formula & space group & system & functional & remark & net spin on the atom (in its Voronoi cell) [electrons] \\
\hline
diamond cubic silicon & - & pair made of Pt at a substitutional site and Li in an interstitial position, charge -1, spin 1, about Cs symmetry, nucleus: Si with 1 Pt at 2.33 Å, 3 Si at 2.34 to 2.35 Å and 1 Li at 2.63 Å, 2.33 Å from the atom with the most spin & DD-PBE0 on HSE06 geometries & the ground state is unsure; sensitive to the k-mesh & 0.117 \\
monoclinic hafnium oxide & P21/c & pair made of N replacing O and Ti replacing Hf, charge +2, spin 1/2, on the O site with 3 Hf at a mean 2.08 Å, about C1 symmetry, nucleus: Hf with 7 O at 2.02 to 2.25 Å, 3.04 Å from the atom with the most spin & r2SCAN on HSE06 geometries & - & 0.011 \\
4H-silicon carbide & P63mc & pair made of P replacing Si and vanadium replacing Si, 4H polytype, charge 0, spin 1, on the quasi-cubic site of Si and the quasi-cubic site of Si, about C1 symmetry, nucleus: Si with 4 C at 1.85 to 1.90 Å, 3.09 Å from the atom with the most spin & r2SCAN on HSE06 geometries & - & 0.011 \\